DFT results

With r2SCAN, we obtain for Ca2NiGe3 (Fmmm) an unscreened plasma energy of the conduction electrons of 3.42 eV, a minimum unscreened ħω_p over polarizations of 2.36 eV, a position of the lowest plasmon resonance of 14.23 eV, a solar absorptance at zero transmittance of 55 %, a luminous transmittance of a 10 nm thick film of 33 % and a width of the photon-energy range with hyperbolic dispersion of 0.00 eV.